{"formula": "HCl-modified a-InGaZnO4 (6.0 HCl per nm² added to the bare surface)", "case": "recoil ejection of Cl from the surface, single trajectory, Cl bonded to 1 surface Zn atom and 0.59 Å lower than the highest atom, given 5.093 eV of kinetic energy along the outward normal, 1.16 nm² supercell, T = 0 K", "xc": "r2SCAN molecular dynamics", "remark": "a learned potential made the glass", "maximum restoring force on the Cl atom [eV/Å]": 1.88, "height gained by the chlorine atom at the force maximum [Å]": 1.03, "ejection angle from the surface normal as the Cl clears the surface [°]": 26, "parallel kinetic energy E_∥ of Cl on clearing the surface [eV]": 0.21, "instantaneous kinetic energy of the substrate atoms as the Cl breaks clear [eV]": 0.31, "maximum displacement magnitude among slab atoms when the Cl recoil has just cleared the surface [Å]": 1.49}